Computed values

YAl2 in Fd-3m / DFT (r2SCAN) / total magnetic moment per atom: 0.00 μ_B/atom